[r²SCAN] vacant O site near the interface of (001)-oriented monoclinic HfO₂ on amorphous SiO₂, 0.5 Å into the monoclinic HfO2 from interface 2, total charge 0, reaction: the O vacancy + H2 → 2 H on its cations (remark: one path at one site in one model; the start is hardly a minimum; not checked against measurements): initial-state energy relative to the isolated neutral site and gas-phase H₂ = 1.41 eV
[r²SCAN] In-Ga-O in the amorphous phase (In:Ga at. ratio 1:2), O atom (bonded to 3 In; 3.39 Å from the defect) at an O vacancy holding one H (charge +1; as H on metal; the missing O was bonded to 2 Ga; nearest metals Ga at 1.8 Å, Ga at 2.0 Å, Ga at 2.7 Å, In at 3.3 Å and In at 3.6 Å) (remark: such values missed their lab check; a learned potential made the glass): nuclear quadrupole coupling constant C_Q of ¹⁷O = 4.48 MHz, ηQ = 0.21
[RPBE-D3//r2SCAN+rVV10] CHF₃ on the chlorinated monoclinic HfO₂(1̄11) slab, terminal Cl at 2.3 nm⁻² and bridging Cl at 6.9 nm⁻², adsorbed as the whole molecule, 0.76 per square nanometre (remark: not checked against measurements): adsorption energy E_ads (negative = exothermic) = -0.18 eV
[transition-state theory with Eckart tunneling on ωB97M-V//ωB97X-D3(BJ)] gas-phase abstraction Si(CH3)3(N(CH3)2) + CF3 → Si(CH3)3(N(CH2)(CH3)) + CHF3: log10 P_rxn (per collision, T = 100 °C, high-pressure limit) = -6.3, log10 P_rxn (per collision, T = 200 °C, high-pressure limit) = -6.1, log10 P_rxn (per collision, T = 300 °C, high-pressure limit) = -6.0, log10 P_rxn (per collision, T = 400 °C, high-pressure limit) = -5.9
[rev-vdW-DF2] ZrCl adsorbed on the ZrAl₃(110) surface, D0₂₃ structure, Al-terminated: q_Bader(ads) = 0.51 e, work function change upon adsorption at one adsorbate per 1.47 nm² = 0.55 eV, ω_max of the adsorbate (harmonic) = 369 cm^-1
[DD-PBE0 on HSE06 geometries] alpha-quartz silicon dioxide in #154, nearest-neighbor Kᵢ–Ga_Si pair, charge +1, spin 1/2, about C1 symmetry, nucleus: Si with 4 O at 1.59 to 1.69 Å, 1.69 Å from the atom with the most spin (remark: HSE06, which gave the structure, may spread the hole too far; the isotropic part lacks core polarization): isotropic HFCC of ²⁹Si = 30.0 MHz, anisotropic HF interaction constant b for ²⁹Si (defined by A∥ = a + 2b) = -0.75 MHz
[optB88-vdW on rev-vdW-DF2 geometries] Ir(111) (clean surface), ordered monolayer of the sulfonic acid C12H26O3S (R-SO3H → RSO3* + ½ H2, R = dodecyl), 1-molecule cell, 3.93 molecules/nm² (remark: this kind of calculation missed its lab check; such changes were mostly too negative; noisy by about 0.05 eV): change in work function after coating (Δφ) = -0.38 eV
[r2SCAN ΔSCF on HSE06 geometries] GaN capped with SiO₂ on its polar surfaces, Ga atom (bonded to 3 O at 1.76 to 2.05 Å and 1 N at 1.96 Å; 1.8 Å from the defect's centre; 1.4 Å into the amorphous SiO2 from the interface at the N face (000-1) of GaN) at an O vacancy (charge +2; 1.7 Å into the amorphous SiO2 from the interface at the N face (000-1) of GaN) in a stack (remark: atoms' shifts narrowly missed their lab check; one small model of the interface; atoms move off their sites): Ga 2p BE shift vs. the same atom without the defect = 2.58 eV
[r2SCAN+rVV10] Si₀.₅Ge₀.₅(100)-2×1 capped with one H per dimer atom, etch step H2O2(g) → H2O (near the surface, with no covalent bond to it) + O (on its neighbour Si and a further Si), with the surface's Si-Si parted (the first reaction of H2O2 near the Ge-Si back bond of (*Si)2(*SiH)GeH), near the site: one Si atom starts bonded to Si at 2.35, Ge at 2.38, Ge at 2.40, Ge at 2.41 Å, 1.22 nm² cell (remark: one random arrangement of the alloy): zero-point correction to the activation barrier from the adsorbed state = -0.06 eV, change in zero-point energy from the separated reactants to the transition state = -0.03 eV, zero-point energy change upon adsorption prior to reaction = 0.03 eV, change in zero-point energy from the separated reactants to the product = 0.05 eV
[r2SCAN-D4//ωB97X-D3(BJ)] gas-phase reaction Ta(OH)₃Cl₂ + H₂O → Ta(OH)₄Cl + HCl (remark: the same calculation in ωB97M-V missed its lab check on activation energies; the saddle lies below the separated products): ΔH‡(298 K) relative to separated reactants on the singlet surface = -7.0 kJ mol⁻¹
[ωB97M-V//r2SCAN+rVV10] amorphous Ta2O5 with 4.7 OH per nm², reaction O-H* + Ta(NtBu)(NEt2)3 → O-Ta(NtBu)(NEt2)2* + HNEt2 (first ligand exchange), 1.27 nm² cell (remark: not checked against measurements; one patch of a glass that a learned potential made): adsorption energy before reaction, E(adsorbed) − E(separated) = -1.70 eV, reaction energy from separated reactants to separated products = -1.91 eV, energy change from the separated reactants to the separated products, at the energetically preferred site found = -2.24 eV, E(adsorbed products) − E(separated reactants), before desorption = -2.80 eV, energy required to desorb the gaseous product = 0.89 eV
[HSE06 on r2SCAN+rVV10 geometries] rutile TiO₂ with 1 Ti replaced by Y and 1 by V in a supercell of 16 formula units, stress-free P1 structure, lowest-energy arrangement identified (remark: not checked against measurements; the rutile cell can't hold a distortion that may lower it): calculated band gap Eg = 3.14 eV
[GGA-PBEsol] wolfram in #229, Rh randomly substituted for W, 12.0 defects per 100 lattice sites: atomic RMSD from ideal lattice sites = 0.07 Å, maximum principal strain relative to the perfect crystal at equal volume, in any cell, ±2 percentage points = 0.2 %
[r2SCAN+rVV10//rev-vdW-DF2] AlCl₃ adsorbed on the mixed aluminum/cobalt-terminated (110) face of CoAl already covered with 6.6 chlorine atoms per square nanometer, supercell area of 0.91 nm² (remark: the same calculation in rev-vdW-DF2 missed its lab check on clean surfaces; the energy of spin polarization is rev-vdW-DF2's; the layer rearranges into a higher form than its reference, and a lower one may exist; an adsorbed state may be short-lived; it may split as it lands; the slab's lower magnetic state isn't used): adsorption energy relative to that on the clean surface (positive = destabilized) = 1.08 eV
[G0W0@ωB97X-D3(BJ)//ωB97X-D3(BJ)] gaseous GeH3(SiMe3), name: (trimethylsilyl)germane: EB of occupied level 1 (numbered from the HOMO, degenerate levels grouped) = 9.7 eV, EB of occupied level 2 (numbered from the HOMO, degenerate levels grouped) = 11.1 eV, EB of occupied level 3 (numbered from the HOMO, degenerate levels grouped) = 11.9 eV, EB of occupied level 4 (numbered from the HOMO, degenerate levels grouped) = 13.7 eV, EB of occupied level 5 (numbered from the HOMO, degenerate levels grouped) = 14.0 eV, EB of occupied level 6 (numbered from the HOMO, degenerate levels grouped) = 14.6 eV
[r2SCAN+rVV10 on rev-vdW-DF2 geometries] clean ZrN(100), ordered monolayer of the phosphonic acid C4H11O3P (R-PO(OH)2 → RPO3H* + ½ H2, R = butyl) (remark: this kind of calculation missed its lab check): surface density that minimises the energy per adsorbed molecule (3.18, 3.82 and 4.77 compared) = 3.18 molecules/nm²
[PBEsol on r2SCAN+rVV10 geometries] Nb dopant on the Hf site at the 180° (100) domain wall in orthorhombic Pca2_1 HfO₂, tetragonal order reversed, polar layers in registry, q = +1 e, defect site (0, 0, 0) referred to the non-polar parent cell, 1 defect / 51 Å² of wall (remark: not checked against measurements; uncorrected for its images' field, which can attract the wall): defect–wall interaction energy, with attraction counted as positive = 0.094 eV, magnitude of ΔE between the domains on either side of the wall = 0.002 eV
[r2SCAN with HSE06 band edges] LiNbO3-type lithium metatantalate, Sn_Ta defect (remark: a further charge may be stable; this method missed its lab check): maximum stable charge state, q_max = 1 e
[PBEsol on HSE06 geometries] wurtzite GaN in P63mc, Li on Ga's site next to P on N's site, charge -1, spin 1/2, about C3v symmetry, nucleus: P with 3 Ga at 2.24 Å and 1 Li at 2.37 Å, part of the defect and with the most spin (remark: the isotropic part lacks core polarization; in a test radical the isotropic part was over 25% off the all-electron value): isotropic hfcc a(³¹P) = 512 MHz, ³¹P anisotropic hyperfine coupling constant b (A∥ = a + 2b) = 161 MHz
[DFT-LDA] wurtzite-type ZnO with calcium substituted on 25% of the cation sites, (0001) film, +3% biaxial strain, one Zn₃₆Ca₁₂O₄₈ SQS (remark: the same calculation in r2SCAN+rVV10 missed its lab check): ε∞,⊥ = 4.38, optical dielectric constant along the c-axis = 4.38
[r²SCAN] indium(III) arsenide in #216, uniaxial deformation normal to the (111) planes, Poisson effect suppressed: elastic strain energy per atom under a tensile strain of 18% = 219.6 meV atom⁻¹
[LAK on r2SCAN geometries] amorphous In-Ga-Zn-O (In:Ga:Zn = 1:4:1), Ga atom (bonded to 4 O and 1 H; to 5 O without the defect; 1.82 Å from the defect) at an O vacancy holding one H (charge -1; as H on metal; the missing O was bonded to 1 In, 1 Ga and 1 Zn; nearest metals Zn at 2.2 Å, Ga at 2.2 Å, In at 2.5 Å, Ga at 2.8 Å and Zn at 3.1 Å) (remark: such values missed their lab check; a learned potential made the glass; it may ionize in a larger cell; metals trap two of the electrons, and in HSE06 such forms are almost never as stable as charge +1): ⁷¹Ga quadrupole coupling C_Q (eQV_zz/h) = -11.6 MHz
[DFT-LDA] polar o-HfO₂ co-doped with cation-site Al (3.12%) and anion-site H (1.56%), stress-free, one Hf₃₁AlO₆₃H SQS, monodomain, 1 = long axis, 3 = polarization direction with fluorite as the nonpolar reference (remark: not checked against measurements): C11 = 416 GPa, C22 = 408 GPa, C33 = 392 GPa, C23 = 137 GPa, C13 = 131 GPa, C12 = 167 GPa
[r²SCAN] amorphous In-Ga-Zn-O (In:Ga:Zn = 2:3:1), O atom (bonded to 1 In and 2 Ga; 3.72 Å from the defect) at interstitial H (charge +1; as a hydroxyl; nearest metals Ga at 2.4 Å, Ga at 2.5 Å, Ga at 3.2 Å, Ga at 3.2 Å and In at 3.5 Å) (remark: such values missed their lab check; a learned potential made the glass; includes a lasting rearrangement of the glass): nuclear quadrupole coupling constant C_Q of ¹⁷O = 5.99 MHz, ηQ = 0.26